Calculated properties

Compound & Case & Method & Remark & ΔE_vac (P+ surface minus P− surface) [eV] \\
\hline
free-standing Hf0.5Zr0.5O2 slab (parent phase: polar orthorhombic Pca21, orientation: (100), cation layers: 4) & polarization along the c axis, alternating Hf/Zr layers, coverage of 2 H2O per 26 Å² on each surface & r2SCAN+rVV10 & not checked against measurements; sensitive to the arrangement of H & -0.26 \\